Within PET-OMat-S (machine-learned potential), Hf2ZrCN2 [Pm] is found to have a transverse sound velocity vt of the polycrystalline aggregate of 3.689 km s⁻¹ and a θD from elastic constants of 530.1 K.